DFT results

Q: What does ωB97M-V/SMD//B3LYP-D4 give for the Si–Si oxidation reaction between the HO$_{2}$⁻ anion and the Si(OH)$_{3}$–SiH$_{3}$ molecular cluster model of silicon in water (1 M etchant, +6 explicit H2O, multi-step oxidation) (remark: this method missed its lab check)?
A: The Gibbs energy of the reactant complex relative to the separated reactants (25 °C) is -9.3 kJ/mol, the Gibbs energy of the first transition state relative to the separated reactants (Si-O forms, 25 °C) is 16.5 kJ/mol, the Gibbs energy of the intermediate relative to the separated reactants (adduct, 25 °C) is 0.4 kJ/mol, the Gibbs energy of the second transition state relative to the separated reactants (Si-O forms, Si-Si breaks, O-O breaks and H transfer, 25 °C) is 30.3 kJ/mol and the Gibbs energy of the product complex relative to the separated reactants (25 °C) is -560.8 kJ/mol.

Q: What does PBEsol ΔSCF on r2SCAN geometries give for the S-C pair (S$_\text{Si}$–C$_\text{Si}$) in c-elemental silicon (charge 0, atom: C with 3 Si at 1.86 to 1.87 Å, part of the defect) (remark: such values missed their lab check; one k-point can split like atoms by about 0.3 eV)?
A: The core-level C 1s binding-energy shift (relative to C on Si's site at charge 0) is -1.76 eV.

Task: estimate the ωB97X-D3(BJ) result for gaseous FeOF2 (name: difluorooxoiron).
Answer: Hirshfeld charge on the Fe atom 0.73 e, Hirshfeld charge on the O atom -0.21 e, Hirshfeld charge on each F atom -0.26 e, Hirshfeld spin population on the Fe atom 3.21, Hirshfeld spin population on the O atom 0.51 and Hirshfeld spin population on each F atom 0.14

Task: estimate the DFT-r2SCAN result for Sn on Hf's site next to a vacancy of O in monoclinic HfO2 (space group P21/c) (charge +2, on the O site with 3 Hf at 2.04 to 2.14 Å).
Answer: Bader charge of O (mean over 2 atoms 3.5 Å from the defect's centre) -1.31 e, Bader charge of O (one atom 3.7 Å from the defect's centre) -1.35 e and Bader charge of O (one atom 5.1 Å from the defect's centre) -1.32 e

Task: estimate the PBEsol ΔSCF on r2SCAN geometries result for a N interstitial in 2H-aluminium nitride (charge +3, atom: Al with 3 N at 1.81 Å, 2.4 Å from the defect) (remark: such values missed their lab check, which had only other elements).
Answer: core-level Al 2p binding-energy shift (relative to the perfect crystal) 2.10 eV

Task: estimate the PBEsol ΔSCF on r2SCAN geometries result for an O atom (bonded to 3 Hf at 2.07 to 2.21 Å; 4.2 Å into the amorphous HfO2 from the electrode's outer plane) in a stack of HfO$_{2}$ (amorphous) contacted on both sides by TaN(001) (remark: atoms' shifts narrowly missed their lab check; one small model of the interface; the shift's zero is unsure by a few tenths of an eV).
Answer: core-level O 1s binding-energy shift (relative to the mean line 3 to 5.5 Å from the metal in the amorphous HfO2) 0.05 eV, initial-state part of the O 1s shift (relative to the mean line 3 to 5.5 Å from the metal in the amorphous HfO2) 0.02 eV and final-state (screening) part of the O 1s shift (relative to the mean line 3 to 5.5 Å from the metal in the amorphous HfO2) 0.03 eV

Q: What does RPBE//r2SCAN+rVV10 give for initially bare cubic TaN(100), after replacing 1.3 N per nm² by 3 F each (0.77 nm² surface cell) (remark: r2SCAN+rVV10's magnetism here may be an artefact; the starting surface has a lower form)?
A: The work function is 4.26 eV and the change in work function from the unmodified surface is 1.32 eV.

Q: What does optB88-vdW//rev-vdW-DF2 give for splitting of SiF$_{2}$N(CH$_{3}$)$_{2}$* into N(CH$_{3}$)$_{2}$* + SiF$_{2}$* on the mixed cobalt/silicon-terminated CoSi(100) surface (remark: not checked against measurements)?
A: The reaction energy (each species adsorbed separately) is 0.62 eV.

Task: estimate the DFT-PBEsol result for Zr on Ru's site at the prismatic ⟨a⟩ edge dislocation in Ru (space group P63/mmc) (Burgers vector 1/3⟨11-20⟩, line along [0001], glide plane (1-100), one defect per 8.5 Å of line).
Answer: distance from Zr to its nearest atom (in the bulk) 2.69 Å and Löwdin charge of Zr (in the bulk) 0.03 e

Task: estimate the LAK + Boltzmann transport with a constant mean free path result for Al3 Pt5 (space group Pbam, no. 55) (r²SCAN geometry, c < a < b setting) (remark: the same calculation in r2SCAN missed its lab check).
Answer: apparent carrier density from the size of the mean Hall coefficient at 295 K 1.11 ×10²² cm⁻³ and Hall mobility at 295 K per nm of mean free path 2.83 cm²/(V s)

Q: What does LAK on r2SCAN geometries give for a Ga atom (bonded to 4 O; 3.15 Å from the defect) at an O vacancy (charge +2; the missing O was bonded to 2 In and 1 Ga; nearest metals In at 2.5 Å, In at 2.6 Å, Ga at 2.6 Å, Ga at 3.2 Å and Zn at 3.2 Å) in amorphous InGaZnO4 (cooled at 3 K/ps) (remark: such values missed their lab check; a learned potential made the glass)?
A: The quadrupole coupling C_Q of ⁷¹Ga is 14.0 MHz.

Q: What does r2SCAN on r2SCAN+rVV10 geometries give for one Cl2 molecule in amorphous SiO$_{2}$ network (lowest-energy solute site in one amorphous cell, centred 3.02 Å from the nearest atom of the solute-free host, minimum solute–host separation r(Cl–O) = 2.52 Å) (remark: not checked against measurements; a learned potential made the glass)?
A: The solution energy (from the free gas, negative if bound) is 0.10 eV.

Task: estimate the DFT-HSE06 result for a C vacancy near the interface of SiO2 on 4H-SiC(11-20) (in 4H-SiC, 5.3 Å from interface 2, site coordinated by 4 Si) (remark: one site in one model; this method missed its lab check).
Answer: transition level above valence band of 4H-SiC (+2/+1) 1.55 eV, transition level below conduction band of 4H-SiC (+2/+1) 1.59 eV, transition level above valence band of amorphous SiO2 (+2/+1) 3.67 eV, transition level below conduction band of amorphous SiO2 (+2/+1) 3.80 eV, transition level above valence band of 4H-SiC (+1/0) 1.59 eV and transition level below conduction band of 4H-SiC (+1/0) 1.54 eV

Q: What does HISS give for V_O near the a-SiO$_{2}$/a-InGaZnO$_{4}$ interface (5.9 Å into the amorphous SiO2 from interface 2, total charge 0, reaction: Si-Si + H2 → Si-H + H-Si) (remark: one path at one site in one model; may include a change elsewhere in the stack; not checked against measurements)?
A: The forward barrier is 2.67 eV, the reverse barrier is 2.27 eV and the reaction energy (final less initial state) is 0.40 eV.

Task: estimate the transition-state theory on CCSD(T)//PBE0-D3(BJ) with Lindemann falloff result for the gas-phase reaction SiI3N(C(CH3)(NCH3))(CH3) → CH3NC(CH3)NCH2 + SiHI3 (remark: the same calculation in ωB97M-V missed its lab check on main-group rates).
Answer: log10 of the rate constant in s⁻¹ (300 °C, in 100 Pa of N2) -9.3

Task: estimate the CCSD(T)//ωB97X-D3(BJ) result for the gas-phase EI fragmentation pathway SnCl$_{3}$(NH$_{2}$) + e⁻ → SnCl$_{2}$(NH$_{2}$) + Cl⁺ + 2e⁻ (remark: not checked against measurements).
Answer: thermochemical threshold energy at 0 K 16.54 eV